Simulation summary

DFT-PBEsol run on tetragonal (P42/nmc) HfO2 with Mg on 6.25% of the cation sites and compensating vacancies on 3.12% of the O sites, clamped to the polar phase's (111) plane at 0% biaxial strain, in its own lowest orientation, one quasi-random Hf30Mg2O62 cell (remark: not checked against measurements; the tetragonal cell is distorted, and is tetragonal only on average) finished: mean optical permittivity = 5.01
PBE0-D3(BJ)//ωB97X-D3(BJ) run on the gas-phase dissociative electron attachment e⁻ + YH2(NH2) → YH(NH2)⁻ + H (remark: not checked against measurements) finished: thermochemical threshold energy at 0 K = 2.21 eV
B2GP-PLYP-D3(BJ)//ωB97X-D3(BJ) run on the gas-phase dissociative ionization e⁻ + Si(NMe2)2(OiPr) → Si(NMe2)(OiPr) + NMe2⁺ + 2 e⁻ (remark: not checked against measurements; a ground state's spin is unsure; the ion is taken intact, though it has a lower isomer) finished: thermochemical threshold energy at 0 K = 10.71 eV
RPBE on rescaled PBEsol geometries run on Ru (space group P63/mmc, No. 194), (11-26) facet, off-cut from (0001), not reconstructed (remark: not checked against measurements) finished: surface energy = 2.89 J/m²